{"formula": "In4AlN3Sb2", "sg": "Cm", "xc": "DFT (r2SCAN)", "mean distance d_avg of the 4 nearest atoms from the Sb site [Å]": 3.059}
{"formula": "monoclinic ordered KTa₀.₅Nb₀.₅O₃", "sg": "Cm, monoclinic", "xc": "DFT (r2SCAN)", "volume per atom [A^3/atom]": 12.8}
{"formula": "orthorhombic Zn₂Cd₄MgTe₇", "sg": "Imm2, orthorhombic", "case": "-1% uniaxial strain along [100]", "xc": "DFT (r2SCAN)", "volume per atom [A^3/atom]": 32.9}
{"formula": "tetragonal In₃Ni₂Mn", "sg": "P4/mmm, tetragonal", "xc": "hybrid DFT (HSE06)", "net magnetization [Bohr magnetons per atom]": 0.00}
{"formula": "SnPd4In", "sg": "Cmmm", "xc": "DFT (r2SCAN)", "heat of formation [eV/atom]": -0.48}
{"formula": "tetragonal CuIr₅", "sg": "P4/mmm, tetragonal", "xc": "SevenNet-l3i5 (machine-learned potential)", "second-order elastic constant C44 [GPa]": 138.8, "Poisson's ratio (Voigt–Reuss–Hill average)": 0.349, "polycrystalline longitudinal sound velocity [km s⁻¹]": 4.670, "aggregate shear-wave velocity V_S [km s⁻¹]": 2.247, "Debye temperature from elastic constants [K]": 311.6}
{"formula": "monoclinic Au₅PS₄Cl₂", "sg": "Cm, monoclinic", "case": "on the lattice of Ag5PS4Cl2", "xc": "DFT (PBEsol)", "mean nearest-neighbour (NN) spacing [Å]": 2.300, "average distance from the Au site to its first coordination shell [Å]": 2.495}
{"formula": "monoclinic Mo₄Ti", "sg": "C2/m, monoclinic", "case": "+3% biaxial strain in the (010) plane, other dimensions held", "xc": "DFT (r2SCAN)", "near-Fermi-level density of states (DOS, window half-width ≈ 0.2 eV) [states/eV per atom]": 0.637, "total energy per atom referenced to zero strain [meV/atom]": 41.43, "half-trace of the in-plane stress tensor (compression negative) [GPa]": 13.59}